DFT (LDA) run on RbKSn2O3 (space group R-3m) finished: volume = 20.9 Å³ per atom
DFT-PBEsol run on TiGeSi (space group F222) finished: volume = 14.7 Å³ per atom